Computed values

We ran r2SCAN+rVV10 on Y2MnFe3Al4C2 (space group Fmmm) and found that its E_form is -0.23 eV/atom.
We ran r2SCAN on MgCd2Zn2S5 (space group Imm2) (+0.5% biaxial strain in the (001) plane) and found that its strain energy E_s is 0.228 meV atom⁻¹ and its mean biaxial stress (tension positive) is 0.323 GPa.
When In2AlSb3 (space group P3m1) is calculated with r2SCAN, the volume per atom is 33.2 Å^3/atom.
We ran HSE06 on AlSb3S2Se4 (space group Cm) and found that its E_form is -0.37 eV/atom.
We ran r2SCAN+D3(BJ) on HgPtCl6 (space group C2/m) (remark: without LO-TO splitting) and found that its highest phonon wavenumber at q = 0 (without LO–TO splitting) is 337 cm⁻¹.
When Cu2HfS3 (space group C2/m) is calculated with r2SCAN (remark: doubtful), the reciprocal of the direction-averaged inverse hole effective mass is 1.031 mₑ.
When AlIn3N4 (space group P-43m) is calculated with r2SCAN+D4 (remark: doubtful), the low-frequency dielectric constant is 11.5.
When PtNi (space group R-3m) (+0.5% biaxial strain in the (11-20) plane) is calculated with MEAM (force field), the volume per atom is 13.3 Å^3/atom.